DFT results

Crystal, Symmetry, Case, Functional, Remark, Result
amorphous InGaZnO4 (cooled at 3 K/ps), -, "O atom (of a hydroxyl; neighbours In at 2.22 Å (which has 6 O), In at 2.25 Å (6 O), Zn at 2.32 Å (5 O); H at 0.976 Å; 0.98 Å from the defect) at interstitial H (charge +1; as a hydroxyl; nearest metals Zn at 2.3 Å, In at 2.7 Å, In at 2.7 Å, In at 2.8 Å and Zn at 3.0 Å)", HSE06 on r2SCAN geometries, such values missed their lab check; a learned potential made the glass, ¹⁷O QCC (C_Q) -5.54 MHz; asymmetry η_Q of the quadrupole coupling tensor 0.27
unsupported 6-cation-layer HfO2 (110) slab cleaved from the tetragonal P42/nmc phase, -, "HCl adsorbed on both surfaces at 2 per 26 Å² each, indexed to lattice parameters 3.6, 3.6 and 5.2 Å", r2SCAN+rVV10, not checked against measurements; it may have no barrier to the lower form; the bare film was held to its symmetry; only metastable, binding energy per adsorbed HCl relative to the pristine film (negative for favorable binding) -1.827 eV
Ag (silver), No. 225, "Hf_Ag at the (111) intrinsic stacking fault, relative to the bulk site", PBEsol on rescaled r2SCAN geometries (VASP), not checked against measurements, relative energy of the site with local hexagonal stacking at a distance of 1.2 Å from the middle of the fault 0.025 eV; site energy at 3.6 Å from the fault center (cubic stacking) 0.002 eV
CH2C(CH2)OH adsorbed on Ir(111), -, -, rev-vdW-DF2, -, "d(C_ads–Ir_surf), shortest 2.18 angstrom; maximum C-H bond length within the adsorbate 1.10 angstrom; C–C bond length in the adsorbate 1.44 angstrom; carbon–oxygen bond length in the adsorbate 1.35 angstrom; oxygen–hydrogen bond length in the adsorbate 0.98 angstrom"
gaseous SiCl3(dmae), -, name: trichloro(2-dimethylaminoethoxy)silane, ωB97M-V//ωB97X-D3(BJ), not checked against measurements, first vertical ionization energy 8.71 eV; first adiabatic ionization energy 7.77 eV; adiabatic electron affinity EA_ad 0.26 eV; negative-ion vertical detachment energy 2.25 eV
bare monoclinic ZrO2(-111), -, "etch step *ZrBr + HBr(g) → *ZrBr-Br + H (on 1 O) (HBr splitting its H-Br bond; once the site has reacted with 1 HBr), 1.33 nm² cell", rev-vdW-DF2//r2SCAN+rVV10, not checked against measurements, binding energy of the reactant on the surface before reaction (negative if bound) -0.64 eV
"model SiOCH: methylated a-SiO2, 2.8 Si-CH3 nm⁻², 1.4 OH nm⁻²", -, "tricarbonyl(trimethylenemethane)ruthenium adsorbed on a full inhibitor layer of butyl(dimethylamino)dimethylsilane (bound by SiMe2(nBu)(NMe2) + H* → SiC6H15* + C2H7N; 0.7 per nm²), cell footprint 1.45 nm², gas pressure set to 10 Pa", transition-state theory on r2SCAN+rVV10, not checked against measurements; one patch of a glass that a learned potential made; the slab may have a lower form; with estimated vibrations, "base-10 logarithm of the equilibrium fractional coverage of the intact adsorbate at 250 °C, without reactions -8.3"
coherently strained Ru film on clean Ti-terminated TiN(111), -, -, PBEsol, the same calculation in r2SCAN+rVV10 missed its lab check on wetting; the slab's magnetism may be an artefact, "incremental formation energy per atom of layer 1 vs. unstrained bulk metal (negative values indicate wetting) 0.00 eV; layer 2 addition energy per atom, relative to the equilibrium bulk metal 0.88 eV; layer 3 addition energy per atom, relative to the equilibrium bulk metal 0.43 eV; change in surface energy on adding the first monolayer, relative to the bulk metal 0.00 J m⁻²; binding energy per atom of the first monolayer relative to free atoms (positive = bound) 7.77 eV"
Mg at the Σ3 (112)[1-10] symmetric tilt grain boundary in fcc Al, -, 1.28 solute atoms per nm², PBEsol, the same calculation in r2SCAN missed its lab check, ΔE_seg of the lowest-energy segregation site vs. the most stable bulk Al site (negative = favourable) -0.21 eV
"loss of one H atom from adsorbed CH3CH2CH3 to the Al/Ni-terminated NiAl(110) surface, leaving CH3CH2CH2* and H*", -, -, rev-vdW-DF2, not checked against measurements, reaction energy for separately adsorbed reactants and products 0.70 eV
clean (0001) surface of ruthenium, -, "P atom (bonded to 3 Ru of the surface) of reacted PCl3 (split into P (on Ru) and 3 × Cl (on Ru)), surface coverage 0.99 nm⁻²", r2SCAN ΔSCF on r2SCAN+rVV10 geometries, "its lab check passed, but had no case like this; other products may be lower", phosphorus 2p3/2 electron binding energy below the Fermi level after calibration against a single experimental peak 128.17 eV
CH3CH2CH3* → CH3CH2CH2* + H* on Ni(111), -, -, harmonic transition-state theory on r2SCAN+rVV10//rev-vdW-DF2, the same calculation in rev-vdW-DF2 missed its lab check on barriers, "200 °C forward rate constant, log10(k/s⁻¹) 4.5; 300 °C forward rate constant, log10(k/s⁻¹) 5.8; 400 °C forward rate constant, log10(k/s⁻¹) 6.7; log10(k_rev/s⁻¹) at 300 °C, per site at unit coverages 6.1; log10 of the fraction of gas-phase collisions with the surface that lead to reaction at 300 °C -5.6"
the reaction CH3CHC* → CH2CHC* + H* on Si-terminated ZrSi2(021) (axes c < a < b), -, -, optB88-vdW//rev-vdW-DF2, not checked against measurements, reaction energy for separately adsorbed reactants and products -0.29 eV
TiN (titanium nitride), No. 225, "Ar bound to the Ti vacancy, Ar adjacent to 6 N and 12 Ti", PBEsol on rescaled r2SCAN geometries, "not checked against measurements; the small cell strains the interstitial, raising its energy", "vacancy trapping energy of interstitial argon neglecting zero-point energy (positive when trapping is favorable) 6.22 eV; zero-point-corrected vacancy binding energy E_bind of interstitial Ar (ZPE from r2SCAN, positive when binding is favorable) 6.21 eV"
interstitial O in the subsurface of Al-terminated θ-CuAl2(001), -, "1.4 oxygen atoms per nm², in the most stable of the sites lying 2.15 to 5 Å under the surface", BEEF-vdW on rescaled rev-vdW-DF2 geometries, the same calculation in rev-vdW-DF2 missed its lab check on pure metals, O absorption energy relative to H2O(g) − H2(g) (negative if exothermic) -1.19 eV; energy relative to adsorbed O 0.83 eV
(31-42) twin boundary in rhenium with the hexagonal close-packed structure, -, -, PBEsol, the same calculation in r2SCAN missed its lab check; may depend on the cell's size, "grain-boundary energy, γ_GB 1.953 J m⁻²"